Computed values

r2SCAN, of the electrons alone, at long wavelengths run on double perovskite LiLa2SbO6 finished: refractive index = 2.036, birefringence = 0.036